DFT results

## a-(SiO2)0.93(Y2O3)0.043(B2O3)0.027
r2SCAN with HSE06's shift results
remark: a learned potential made the glass
calculated Tauc band gap: 7.031 eV
refractive index (633 nm): 1.519

## a-(B2O3)0.529(SiO2)0.319(Al2O3)0.151
r2SCAN with HSE06's shift results
remark: a learned potential made the glass
calculated Tauc band gap: 7.463 eV
refractive index (633 nm): 1.490

## a-Ge23Sb39Te23Se15
r2SCAN with HSE06's shift results
remark: a learned potential made the glass; this method failed a lab check: Tauc gap, between like materials
calculated Tauc band gap: 0.483 eV

## amorphous Si59P24Sr17 oxide
r2SCAN with HSE06's shift results
remark: a learned potential made the glass
calculated Tauc band gap: 7.096 eV
refractive index (633 nm): 1.519